{"compound": "RuOBr2", "space_group": "Immm", "method": "r2SCAN+rVV10", "second-order elastic constant C11 [GPa]": 409, "second-order elastic constant C12 [GPa]": 13.4, "second-order elastic constant C13 [GPa]": 9.4, "second-order elastic constant C22 [GPa]": 109, "second-order elastic constant C23 [GPa]": 27.2, "second-order elastic constant C33 [GPa]": 30.7}
{"compound": "HfRhIr2", "space_group": "P4/mmm", "method": "DFT-r2SCAN", "plasma energy [eV]": 6.01, "rms electron group velocity at E_F [×10⁵ m/s]": 5.52, "resistivity–mean free path product (ρλ) [×10⁻¹⁶ Ω m²]": 8.12, "ω_p,min [eV]": 5.54, "ω_p,max [eV]": 6.23, "resistivity–mean free path product along the best axis [×10⁻¹⁶ Ω m²]": 7.62}
{"compound": "Sr3Mn2N4", "space_group": "Pnna", "method": "DFT-r2SCAN", "mean Bader effective charge Q_B of Sr [e]": 1.42, "mean Bader effective charge Q_B of Mn [e]": 1.18, "mean Bader effective charge Q_B of N [e]": -1.65}
{"compound": "Li2ErSbS4", "space_group": "P2/m", "method": "DFT-HSE06", "remark": "4f levels left out", "computed E_g^dir [eV]": 2.43, "computed band gap including spin-orbit coupling [eV]": 1.99, "computed E_g^dir (with SOC) [eV]": 2.38}
{"compound": "KTaF6", "space_group": "Fm-3m", "method": "DFT-r2SCAN", "ΔH_f [eV per atom]": -3.5}
{"compound": "CaYMg2", "space_group": "P4/mmm", "method": "DFT-r2SCAN", "ε′(633 nm)": -5.9, "imaginary permittivity ε″ at 633 nm": 10}
{"compound": "YMo2Fe2", "space_group": "I4/mmm", "method": "DFT-r2SCAN", "R(450 nm) [%]": 60, "R(550 nm) [%]": 59, "R(633 nm) [%]": 54, "R(650 nm) [%]": 53}
{"compound": "spinel Co2MnS4", "method": "DFT-r2SCAN", "average QTAIM atomic volume of Co [Å³]": 9.3, "average QTAIM atomic volume of Mn [Å³]": 13.4, "average QTAIM atomic volume of S [Å³]": 20.0}
{"compound": "Ta2CrPt9", "space_group": "P4/mmm", "method": "DFT-r2SCAN", "electronic density of states N(E_F) with SO coupling [per eV per atom]": 0.27, "cohesion energy calculated with SO coupling [eV per atom]": 6.00}
{"compound": "Na2CrF5", "space_group": "C2/c", "method": "r2SCAN+U", "magnetic moment on the chromium atom [μ_B]": 2.40}
{"compound": "Cr3Ti4(PO4)6", "space_group": "P-1", "method": "r2SCAN+U", "elastic shear modulus [GPa]": 57.0, "modulus of elasticity [GPa]": 148, "ν": 0.30, "D_calc [g/cm^3]": 3.55, "bulk modulus under hydrostatic loading [GPa]": 119, "A^U": 1.0}
{"compound": "LiCe5Te8", "space_group": "C2", "method": "r2SCAN+rVV10", "total magnetic moment per atom [μB/atom]": 0.1}